DFT results

r2SCAN+rVV10 with HSE06 band edges run on TiN (001)/BeO (10−10) interface finished: Schottky barrier Φn = 4.25 eV
r2SCAN+rVV10 run on Al2GaN3 [#8] finished: formation energy from the elements = -1.35 eV atom⁻¹
HSE06 with spin–orbit coupling run on In0.8125Al0.1875As0.75Sb0.25/InAs heterojunction grown on InAs(001) finished: conduction band discontinuity ΔEc (positive if higher in InAs) = -0.286 eV, valence band discontinuity ΔEv (positive if higher in In0.8125Al0.1875As0.75Sb0.25) = 0.150 eV, computed Eg(In0.8125Al0.1875As0.75Sb0.25) = 0.436 eV, computed Eg(InAs) = 0.300 eV
r2SCAN+rVV10 run on orthorhombic TiSi (001) covered by fluorite-type NiSi2 (111) finished: work of separation (WoS) = 2.86 J/m², minimum atom–atom distance between film and substrate = 2.36 angstrom, contact potential Vc = 0.528 eV